Simulation summary

compound  space group  system  functional  remark  result
indium gallium aluminum antimonide In₄GaAlSb₆  Pmm2  Pb_In center (site 2 of 4), site fraction 1/8  DFT-PBEsol  -  density of states within about 0.4 eV of the Fermi energy 0.428 states/eV per atom
Mo₃TaGe₄Si₄  Pm  Ga_Si center (next to 3 Ge, 3 Mo, 2 Si and 1 Ta), 25% Ga doping  DFT-HSE06  -  density of states within about 0.4 eV of the Fermi energy 0.283 states/eV per atom
gold silver telluride Au₂AgTe₄  C2/c  -  optPBE-vdW  -  density of states within about 0.4 eV of the Fermi energy 0.419 states/eV per atom
Mo3WSb6  Cm  -  DFT-PBEsol  -  density of states within about 0.4 eV of the Fermi energy 0.491 states/eV per atom; energy of mixing ΔE_mix (reference states: Mo₂Sb₃ and W₂Sb₃, both in space group C2/m) 0.529 meV atom⁻¹
Ni₄Zr₃Si₂Ge₂  Cm  -  DFT-PBEsol  -  density of states within about 0.4 eV of the Fermi energy 0.426 states/eV per atom; energy of mixing ΔE_mix (reference states: Zr₃Ni₄Ge₄ and Zr₃Ni₄Si₄, both in space group Immm) 0.181 meV atom⁻¹
Ag-In-Ga compound Ag₉In₂Ga  P4/mmm  -  MS0  -  density of states within about 0.4 eV of the Fermi energy 0.311 states/eV per atom
La-Zn-Ga-Sn compound La₂Zn₃Ga₄Sn  C222  Al_Ga center (site 2 of 3), site fraction 1/12  DFT-HSE06  -  density of states within about 0.4 eV of the Fermi energy 0.241 states/eV per atom
lanthanum nickel phosphide LaNiP  P6₃/mmc  Zn_Ni center, site fraction 1/12  DFT-r2SCAN  -  density of states within about 0.4 eV of the Fermi energy 0.539 states/eV per atom
calcium titanium oxide CaTi₂O₄  Cmcm  Na_Ti center, site fraction 1/12  DFT-PBEsol  -  density of states within about 0.4 eV of the Fermi energy 0.383 states/eV per atom
Zr4Bi2Sb  I-42d  Sn substituting for Sb, 1 in 4  DFT-PBEsol  -  density of states within about 0.4 eV of the Fermi energy 0.738 states/eV per atom
lead telluride PbTe₃  P4/nmm  -  DFT-HSE06  -  density of states within about 0.4 eV of the Fermi energy 0.412 states/eV per atom
molybdenum gallium carbide Mo₂GaC  R3m  -  DFT-r2SCAN  -  density of states within about 0.4 eV of the Fermi energy 0.526 states/eV per atom
zirconium nickel phosphide Zr₄NiP  P4/mcc  -  r²SCAN+rVV10+SOC  -  density of states within about 0.4 eV of the Fermi energy 0.848 states/eV per atom
barium silver tin germanide Ba₂Ag₄SnGe₃  P-4m2  -  DFT-HSE06  -  density of states within about 0.4 eV of the Fermi energy 0.433 states/eV per atom
barium nickel oxide BaNi₄O₈  R-3m  -  OFR2  -  density of states within about 0.4 eV of the Fermi energy 0.569 states/eV per atom; spin polarization around the Fermi energy 70.10 %; highest spin moment of any atom 0.838 μB
cesium tantalum iodide Cs₂TaI₆  Fm-3m  S_I center, site fraction 1/24  OFR2  -  density of states within about 0.4 eV of the Fermi energy 0.672 states/eV per atom
Ba-Pt-In-Sn compound BaPt₂InSn  P-1  Sn_In× center, supercell size: 30 atoms  r²SCAN+SOC  -  density of states within about 0.4 eV of the Fermi energy 0.512 states/eV per atom
α-Sr2VO4  I4/mmm  Gd substituting for V, 1 in 5  DFT-r2SCAN  -  density of states within about 0.4 eV of the Fermi energy 0.184 states/eV per atom; spin polarization around the Fermi energy 94.76 %; net spin magnetic moment per cell 10 μB; highest spin moment of any atom 6.843 μB
Mg-La-Pd compound Mg₁₀LaPd₂  P-1  V_Mg× center (10-fold site), supercell size: 26 atoms  DFT-PBEsol  doubtful: it relaxed to a cell whose proportions differ from the given one's by over 8%  density of states within about 0.4 eV of the Fermi energy 0.553 states/eV per atom
Ta₂Hf₂Se₇Te  Pm  V_Ta× center (site 2 of 2), supercell size: 24 atoms  optB88-vdW  -  density of states within about 0.4 eV of the Fermi energy 0.339 states/eV per atom
Rh-Cu-Al compound RhCuAl₂  Fm-3m  V_Rh× center, supercell size: 32 atoms  DFT-r2SCAN  -  density of states within about 0.4 eV of the Fermi energy 0.361 states/eV per atom
Ta₂Hf₃S₃Se₇  P3m1  V_Ta× center (site 2 of 2), supercell size: 45 atoms  rVV10  -  density of states within about 0.4 eV of the Fermi energy 0.281 states/eV per atom
europium mercury tin sulfide EuHgSnS₄  Ama2  Sn_Hg× center, supercell size: 28 atoms  DFT-r2SCAN  -  density of states within about 0.4 eV of the Fermi energy 1.096 states/eV per atom; spin polarization around the Fermi energy 91.44 %; net spin magnetic moment per cell 27.98 μB; highest spin moment of any atom 6.878 μB
LaFeO3  Pnma  S substituting for O (5-fold site), 1 in 24  DFT-r2SCAN  -  density of states within about 0.4 eV of the Fermi energy 0.249 states/eV per atom; spin polarization around the Fermi energy -70.75 %; highest spin moment of any atom 3.887 μB
Au-Sn compound AuSn₂  C2/c  Al_Sn center, site fraction 1/16  DFT-HSE06  -  density of states within about 0.4 eV of the Fermi energy 0.365 states/eV per atom
HfNbCSn  P-3m1  neutral Hf vacancy, 32-atom cell  optB88-vdW  -  density of states within about 0.4 eV of the Fermi energy 0.390 states/eV per atom
Ni-Ag-Cu-In compound NiAgCu₂In₂  P3m1  Au_Ag center, site fraction 1/6  DFT-HSE06  -  density of states within about 0.4 eV of the Fermi energy 0.256 states/eV per atom
InCoF6  R-3  Pb substituting for In, 1 in 4  DFT (LDA)  -  density of states within about 0.4 eV of the Fermi energy 0.558 states/eV per atom; spin polarization around the Fermi energy -75.94 %; net spin magnetic moment per cell 14.98 μB; highest spin moment of any atom 3.018 μB
Fe2Co3Pt3  Pmmm  -  vdW-DF2  -  density of states within about 0.4 eV of the Fermi energy 1.067 states/eV per atom; spin polarization around the Fermi energy -33.99 %; highest spin moment of any atom 2.810 μB
titanium niobium tungsten nitride TiNbWN₃  P-6  -  DFT-HSE06  -  density of states within about 0.4 eV of the Fermi energy 0.045 states/eV per atom
Y2Cu2Te  P-6m2  -  DFT-HSE06  -  density of states within about 0.4 eV of the Fermi energy 0.482 states/eV per atom
hafnium palladium silicide Hf₃Pd₄Si₄  Immm  Ge_Si center (next to 6 Hf, 2 Pd and 1 Si), 5% Ge doping  DFT-r2SCAN  -  density of states within about 0.4 eV of the Fermi energy 0.299 states/eV per atom